{"formula": "AsB3N2", "sg": "C222", "xc": "r²SCAN", "remark": "without LO-TO splitting", "highest optical phonon frequency at Γ [cm-1]": 1078}
{"formula": "lanthanum zirconate", "sg": "C2/m", "xc": "r²SCAN", "remark": "without LO-TO splitting", "highest optical phonon frequency at Γ [cm-1]": 780}
{"formula": "PdPtSi", "sg": "F-43m", "xc": "GGA-PBEsol", "remark": "without LO-TO splitting", "highest optical phonon frequency at Γ [cm-1]": 333}
{"formula": "LiTiRhPb", "sg": "F-43m", "xc": "AM05", "remark": "without LO-TO splitting", "highest optical phonon frequency at Γ [cm-1]": 391}
{"formula": "CsNaLiTaS4", "sg": "I-4", "case": "at 2 GPa", "xc": "r²SCAN", "remark": "without LO-TO splitting", "highest optical phonon frequency at Γ [cm-1]": 444}
{"formula": "CuInSc", "sg": "P63/mmc", "xc": "MACE-MPA-0 (machine-learned potential)", "remark": "without LO-TO splitting", "highest optical phonon frequency at Γ [cm-1]": 188}
{"formula": "LiO6ScSn2", "sg": "R3", "case": "-1.2% uniaxial deformation along [0001]", "xc": "HSE", "remark": "without LO-TO splitting", "highest optical phonon frequency at Γ [cm-1]": 722}
{"formula": "Al3CuLa", "sg": "I4mm", "xc": "HSE", "remark": "without LO-TO splitting", "highest optical phonon frequency at Γ [cm-1]": 323}
{"formula": "Al3As3InSb", "sg": "P3m1", "xc": "PET-OMat-S (machine-learned potential)", "remark": "without LO-TO splitting", "highest optical phonon frequency at Γ [cm-1]": 357}
{"formula": "Ca4P2HI", "sg": "R-3m", "xc": "r²SCAN", "remark": "without LO-TO splitting", "highest optical phonon frequency at Γ [cm-1]": 701}
{"formula": "Li2TeI6", "sg": "P-31m", "xc": "optB88-vdW", "remark": "without LO-TO splitting", "highest optical phonon frequency at Γ [cm-1]": 264}
{"formula": "PtSSn", "sg": "Pca21", "xc": "r²SCAN", "remark": "without LO-TO splitting", "highest optical phonon frequency at Γ [cm-1]": 330}
{"formula": "potassium orthovanadate", "sg": "I-42m", "case": "biaxially strained by -1% in the (001) plane", "xc": "r²SCAN", "remark": "without LO-TO splitting", "highest optical phonon frequency at Γ [cm-1]": 831}
{"formula": "La2RuSe", "sg": "R-3m", "xc": "GGA-PBEsol", "remark": "without LO-TO splitting", "highest optical phonon frequency at Γ [cm-1]": 151}
{"formula": "In7P6Sb", "sg": "R3m", "case": "+3% shear, axes [1-100] and [11-20]", "xc": "r²SCAN", "remark": "without LO-TO splitting", "highest optical phonon frequency at Γ [cm-1]": 329}
{"formula": "thallium fluoride", "sg": "P4/nmm", "xc": "DFT-LDA", "remark": "without LO-TO splitting", "highest optical phonon frequency at Γ [cm-1]": 234}
{"formula": "CuGe3Sr", "sg": "I4mm", "xc": "HSE", "remark": "without LO-TO splitting", "highest optical phonon frequency at Γ [cm-1]": 228}
{"formula": "Cd2Zn3S4Se", "sg": "R3m", "xc": "PET-OMAD-S (machine-learned potential)", "remark": "without LO-TO splitting", "highest optical phonon frequency at Γ [cm-1]": 335}
{"formula": "AlAsIn2Sb2", "sg": "I-4m2", "case": "biaxially strained by +3% in the (001) plane", "xc": "GGA-PBEsol", "remark": "without LO-TO splitting", "highest optical phonon frequency at Γ [cm-1]": 300}
{"formula": "GaIn2N4Sc", "sg": "Cm", "case": "+2% (100) biaxial strain, out-of-plane dimension fixed", "xc": "GGA-PBEsol", "remark": "without LO-TO splitting", "highest optical phonon frequency at Γ [cm-1]": 567}
{"formula": "AlMoNi2", "sg": "P4/mmm", "xc": "r²SCAN", "remark": "without LO-TO splitting", "highest optical phonon frequency at Γ [cm-1]": 336}
{"formula": "RaMgSbH", "sg": "P3m1", "xc": "GGA-PBEsol", "remark": "without LO-TO splitting", "highest optical phonon frequency at Γ [cm-1]": 974}
{"formula": "NiPtRuW", "sg": "I-4m2", "xc": "PET-OMat-S (machine-learned potential)", "remark": "without LO-TO splitting", "highest optical phonon frequency at Γ [cm-1]": 211}
{"formula": "BaCaMo4O8", "sg": "Amm2", "case": "+1.2% uniaxial deformation along [001]", "xc": "GGA-PBEsol", "remark": "without LO-TO splitting", "highest optical phonon frequency at Γ [cm-1]": 624}